TlAlMo2O8 in P-3m1 was studied in HSE12s, where its theoretical band gap equals 5.25 eV.
Zn3SSeTe in Cm ([001]–[010] shear strain: +3.38%) was studied in r2SCAN+D3(BJ)-ATM, where its theoretical smallest direct gap equals 1.648 eV.
monoclinic Lu$_3$HfPd$_4$ in Cm, No. 8 (uniaxial [001] strain of +1.6%) was studied in r2SCAN, where its lowest optical phonon at the zone centre (negative if imaginary) equals 28.95 cm⁻¹.
Within WC, Al in Fm-3m (-3.6% uniaxial strain along [111], other dimensions held) is found to have a resistivity times mean free path, ρλ (in the basal plane) of 4.915 10⁻¹⁶ Ω m² and a resistivity times mean free path, ρλ (along c) of 5.352 10⁻¹⁶ Ω m².
Within GAM, In4Sb3Se in I-42m is found to have a density of states within about 0.4 eV of the Fermi level of 0.299 states/eV per atom.
Within PBEsol, monoclinic Mg$_2$Zn$_2$STe$_2$Se in Pm, No. 6 (remark: doubtful) is found to have a static dielectric constant of 9.5.
monoclinic Ba$_2$Sc$_2$O$_5$ in C2/m, No. 12 (at the lattice parameters of Ba$_2$In$_2$O$_5$) was studied in PBEsol, where its theoretical band gap equals 3.61 eV.
Within SCAN, tetragonal MgLa$_2$Y in P4mm, No. 99 ((001)-plane biaxial strain: +1.6%) is found to have a density of states within about 0.2 eV of the Fermi level of 1.266 states/eV per atom, a mean Fermi velocity of 2.864 10⁵ m/s, an energy relative to the unstrained cell of 1.017 meV/atom and a mean in-plane stress, positive in tension of 0.422 GPa.
LuCoIrGe2 in I-4m2 was studied in PET-OMat-S (machine-learned potential), where its lowest optical phonon at the zone centre (negative if imaginary) equals 82.32 cm⁻¹.
hexagonal Sc$_4$InB$_2$S in P$\bar{6}$m2, No. 187 was studied in r2SCAN, where its density of states within about 0.2 eV of the Fermi level equals 0.640 states/eV per atom.
tetragonal BaRh$_2$AsP in I4mm, No. 107 was studied in PBEsol, where its resistivity times mean free path, ρλ (in the basal plane) equals 13.82 10⁻¹⁶ Ω m², its resistivity times mean free path, ρλ (along c) equals 15.80 10⁻¹⁶ Ω m², its Poisson's ratio (Hill average) equals 0.272, its longitudinal speed of sound in a polycrystal equals 4.552 km/s, its transverse speed of sound in a polycrystal equals 2.547 km/s and its elastic Debye temperature equals 311.6 K.
orthorhombic Ga$_3$AlPAs$_3$ in Pmm2, No. 25 was studied in r2SCAN, where its theoretical band gap equals 1.50 eV.
Within PBEsol, SrPdP in P63/mmc is found to have a volume of 21.4 Å³ per atom.
hexagonal Sr$_2$Hg$_2$PAs in P$\bar{6}$m2, No. 187 was studied in PBEsol, where its lowest optical phonon at the zone centre (negative if imaginary) equals 28.55 cm⁻¹.
Within r2SCAN, WTi2Ru5 in Fmm2 (on the lattice of WMo2Ru5) is found to have a density of states within about 0.2 eV of the Fermi level of 1.037 states/eV per atom.
Within PET-OMat-S (machine-learned potential), tetragonal CaTiNbIr$_2$ in I$\bar{4}$m2, No. 119 is found to have a shear modulus (Hill average) of 37.59 GPa, a Young's modulus (Hill average) of 103.1 GPa, an elastic constant C11 of 174.9 GPa, an elastic constant C12 of 112.7 GPa, an elastic constant C13 of 111.7 GPa and an elastic constant C33 of 180.8 GPa.